Simulation summary

compound	symmetry	case	theory	remark	result
Y4SnPTe2	P2/m, no. 10	P2/m atomic arrangement with 46% mixed pairs	LDA	-	density of states within about 0.4 eV of the Fermi energy 0.334 states/eV per atom
NiVO4	P2/c, no. 13	pressure: 1.5 GPa	r²SCAN	-	density of states within about 0.4 eV of the Fermi energy 0.298 states/eV per atom; near-EF spin polarization 81.23 %; maximum local spin moment 0.917 μB
Mo5CrN6	C2/m, no. 12	-	LDA	-	density of states within about 0.4 eV of the Fermi energy 0.590 states/eV per atom; near-EF spin polarization 13.43 %; maximum local spin moment 2.481 μB
SrCa2Pd9	R-3m	-	WC	doubtful: the average over energy may be far from the value at the Fermi level itself, and can even change the other way	density of states within about 0.4 eV of the Fermi energy 0.635 states/eV per atom
TiAg	Fd-3m	-	SCAN	-	density of states within about 0.4 eV of the Fermi energy 0.976 states/eV per atom; near-EF spin polarization 22.83 %; maximum local spin moment 1.254 μB
W2Mo2NbCrC6	Cm, no. 8	under biaxial strain of -1.2% in the (001) plane	HISS	-	density of states within about 0.4 eV of the Fermi energy 0.214 states/eV per atom; elastic strain energy 8.109 meV/atom; average in-plane normal stress (+ tensile, − compressive) -10.90 GPa
CaCoNiSi2	I-4	-	r²SCAN	-	density of states within about 0.4 eV of the Fermi energy 0.488 states/eV per atom; near-EF spin polarization 7.71 %; maximum local spin moment 0.948 μB
β-copper diarsenate	-	[001] axis strained uniaxially by +0.8%	PBEsol	-	density of states within about 0.4 eV of the Fermi energy 0.236 states/eV per atom; near-EF spin polarization 2.34 %; maximum local spin moment 0.556 μB; elastic strain energy 0.086 meV/atom; axial stress under uniaxial loading (tensile positive) 0.495 GPa